YLuNb2O8 (P2), neutral missing oxygen atom (site 4 of 4), calculated in a cell of 24 atoms by r2SCAN => computed maximum gap around the Fermi energy 2.836 eV, computed energy separation between the highest filled and lowest empty states 0.874 eV
TaRu2Ge(100) slab (I4/mmm), slab thickness = 4.1 Å by PBEsol => work function Φ 4.38 eV
Rb3ClBr2 (P-3m1) by PET-OMat-S (machine-learned potential) => cell volume per atom 41.3 A^3/atom
YSc2N (R-3m) by PBEsol (remark: without LO-TO splitting) => maximum zone-center phonon frequency (no LO-TO splitting) 441 1/cm
ScSbSe, (110) film, approximately 11 Å thick, indexed in the ordered unit cell, with Y on the outermost Sc sites by LDA => work function Φ 3.73 eV
ordered SnS1.5Se0.5 (C2/m), sheet, 1L nanosheet by rev-vdW-DF2 => cleavage energy Ecl 0.28 J/m²
InAl4As3Sb2 (Imm2), (100) surface, 8.4 Å film by r2SCAN => electron affinity 4.05 eV
Ga2AlTe3 (C2/m), neutral missing tellurium atom (next to 3 Ga), calculated in a cell of 36 atoms by HSE06+D3(BJ) => computed maximum gap around the Fermi energy 1.412 eV, computed energy separation between the highest filled and lowest empty states 1.412 eV
VIrAl2(110) slab (Fm-3m), slab thickness = 8.5 Å by LDA => work function Φ 4.75 eV
L12 CrPt3 (Pm-3m), Ir substituting for Pt, 1 in 24 by r2SCAN (remark: doubtful) => density of electronic states g(E) within roughly 0.4 eV on either side of the Fermi level 1.072 states/eV per atom, DOS spin polarization near EF 48.59 %, net magnetic moment of the simulation cell (spin only) 22.81 μB, largest atomic spin magnetic moment 3.162 μB
Sr2LaNbN4 (Pmn21), neutral N vacancy (site 2 of 3), 32-atom cell by r2SCAN => largest displacement magnitude among host-lattice atoms 0.196 Å
Ir2Cu3Al5 (C2/m), neutral antisite aluminum on the iridium sublattice, calculated in a cell of 30 atoms by HSE06 => density of electronic states g(E) within roughly 0.4 eV on either side of the Fermi level 0.220 states/eV per atom
perovskite CaSnO3, selenium atom occupying an oxygen lattice site (next to 2 Ca and 2 Sn), 1/24 substitution by PBEsol+D3(BJ) (remark: doubtful: it includes the strain energy of another functional's geometry) => energy of substitution 4.92 eV
ordered In0.75Al0.25As0.75Sb0.25 (Pmm2), sulfur atom occupying an antimony lattice site, 1/4 substitution by PET-OMAD-S (machine-learned potential) => energy of substitution -1.00 eV
CaCu3Sn4O12 (Im-3), neutral missing oxygen atom, 40-atom supercell, referenced to the pure elements by LDA (remark: doubtful: it includes the strain energy of another functional's geometry) => formation enthalpy 3.38 eV
ScAu2Si (Cmcm) by r2SCAN => cell volume per atom 17.5 A^3/atom
Ti4N3 (I4/mmm), carbon atom occupying a nitrogen lattice site (site 2 of 2), C doping level: 16.7% by optB86b-vdW => density of electronic states g(E) within roughly 0.4 eV on either side of the Fermi level 0.572 states/eV per atom
WTiMo2S8 (Pmm2), neutral native molybdenum interstitial, calculated in a cell of 24 atoms by vdW-DF-cx (remark: doubtful: the cells may differ in a second way, such as a distortion that only some of them made, so their differences needn't come from the stated change) => density of electronic states g(E) within roughly 0.4 eV on either side of the Fermi level 0.332 states/eV per atom
La2Ni3PtSi2Ge2 (I212121) by r2SCAN+rVV10 => density of electronic states g(E) within roughly 0.4 eV on either side of the Fermi level 0.551 states/eV per atom, formation energy referenced to the P-4m2 phases of La2Ni3PtGe4 and La2Ni3PtSi4 2.888 meV/atom
PdTe (R-3m), Se substituting for Te, 1 in 14 by r2SCAN+rVV10 => lattice constant a 3.990 Å, c-axis lattice parameter 19.50 Å, average bond length at the dopant site (3 nearest neighbors) 2.479 Å, relative change in volume per atom -1.085 %
Sr2Ni3(100) slab (Immm), slab thickness = 4.2 Å by MGGAC => density of electronic states g(E) within roughly 0.2 eV on either side of the Fermi level 1.374 states/eV per atom
Ti5TaCo6, (010) film, approx. thickness: 12 Å, orientation: {110} (parent cubic basis), substitution: Pt for outermost Co by HSE06 => computed band gap 0.00 eV
VMoPt4Si6 (Pm), neutral nitrogen interstitial, 24-atom supercell, referenced to the pure elements by HSE06 (remark: doubtful: it includes the strain energy of another functional's geometry) => formation enthalpy 1.39 eV
CaMg2Cu2 (I4/mmm) by HSE12s => density of electronic states g(E) within roughly 0.4 eV on either side of the Fermi level 0.396 states/eV per atom